{"formula": "Pd3B", "sg": "Pnma", "case": "(010) surface, ending in Pd over PdB", "xc": "r2SCAN meta-GGA", "average surface stress (fxx + fyy)/2 (positive in tension) [N/m]": 1.9}
{"formula": "wurtzite ZnO", "sg": "P63mc", "case": "Cu on Zn's site next to interstitial Li", "xc": "PBE0", "charge-state transition level (+/0) referenced to the VBM [eV]": 2.00}
{"formula": "Ga2Rh4MnMg", "sg": "P4/mmm", "case": "(100) surface, MnRh2Ga-terminated, with MgRh2Ga beneath", "xc": "r2SCAN meta-GGA", "work function [eV]": 4.62}
{"formula": "sapphire (Al2O3)", "case": "Li interstitial", "xc": "r²SCAN with HSE06 band edges", "donor ionization energy (+/0) [eV]": 0.05}
{"formula": "rutile TiO2", "sg": "P42/mnm", "case": "neutral O monovacancy, oxygen chemical potential at its upper limit", "xc": "r2SCAN meta-GGA", "unrelaxed E_form [eV]": 6.22}
{"formula": "SrB2S4", "sg": "P21/c", "case": "Si on B's site, site 4e at 0.47 0.58 0.57", "xc": "DD-RSH-CAM", "charge-state transition level (+/-) referenced to the VBM [eV]": 2.89, "charge-state transition level (+/-) under the CBM [eV]": 1.59}
{"formula": "Nb1.5Ti1.5B4", "sg": "Immm", "case": "disordered solid solution", "xc": "r2SCAN meta-GGA", "V/N [Å³ per atom]": 10.1}
{"formula": "Sr5CaAl2O8F2", "sg": "Fmm2", "case": "Ho on Ca's site", "xc": "r²SCAN with HSE06 band edges", "remark": "further charges may be stable", "zero-phonon line for hole capture in charge state 0 [eV]": 5.04, "relaxation energy for hole capture in charge state 0 [eV]": 1.07, "average phonon energy for hole capture in charge state 0 [meV]": 57, "lower-bound Huang-Rhys factor for capture of a hole by the defect with charge 0": 18.8, "classical activation energy for non-radiative capture of a hole by the defect with charge 0 [eV]": 3.68, "emission peak energy for radiative hole capture in charge state 0 [eV]": 3.97}